Computed values

Crystal	Symmetry	Theory	Remark	Result
Sr₂ThLi₂Te₅	C2/m	DFT-r2SCAN	-	orientationally averaged effective hole mass (harmonic average) 0.494 m_0
ordered Mg₀.₅Zn₀.₅SiP₂	I4̄	HLE16	-	orientationally averaged effective hole mass (harmonic average) 0.431 m_0
B₄P₂AsSb	P4̄m2	DFT-PBEsol	-	orientationally averaged effective hole mass (harmonic average) 0.250 m_0; Hill shear modulus 126.6 GPa; VRH-averaged elastic modulus E 293.2 GPa; second-order elastic constant C11 329.4 GPa; second-order elastic constant C12 25.11 GPa
Ca₂MgSe₃	P3̄m1	WC	-	orientationally averaged effective hole mass (harmonic average) 0.402 m_0
ordered FrBr₀.₇₅I₀.₂₅	Cmmm	DFT-PBEsol	doubtful	orientationally averaged effective hole mass (harmonic average) 1.557 m_0
Ca₂CdAsSb	Cmc2₁	DFT (LDA)	-	orientationally averaged effective hole mass (harmonic average) 0.287 m_0
MgPb₂S₂Se	I4/mmm	HLE16	-	orientationally averaged effective hole mass (harmonic average) 0.477 m_0
Al4P2AsSb	P3m1	DFT-r2SCAN	-	orientationally averaged effective hole mass (harmonic average) 0.292 m_0
YScGaN₃	P3m1	DFT-r2SCAN	-	orientationally averaged effective hole mass (harmonic average) 0.681 m_0
AlRhF₆	R3̄	DFT-PBEsol	doubtful	orientationally averaged effective hole mass (harmonic average) 6.273 m_0
Ca4SbCl5	Immm	BLYP	-	orientationally averaged effective hole mass (harmonic average) 0.597 m_0
CdAg₂TiS₄	I4̄	DFT-r2SCAN	-	orientationally averaged effective hole mass (harmonic average) 0.972 m_0
SnGeSSe	Pmn21	DFT (LDA)	-	orientationally averaged effective hole mass (harmonic average) 0.291 m_0; Hill shear modulus 24.86 GPa; VRH-averaged elastic modulus E 61.83 GPa; Poisson's ratio (Hill) 0.244
ordered Cs₀.₅K₀.₅HI₂	I422	DFT (LDA)	-	orientationally averaged effective hole mass (harmonic average) 0.842 m_0
BaSc2S2Se2	Cccm	DFT-r2SCAN	-	orientationally averaged effective hole mass (harmonic average) 1.523 m_0
KAcPb₂Se₄	I4/mmm	TASK	-	orientationally averaged effective hole mass (harmonic average) 0.238 m_0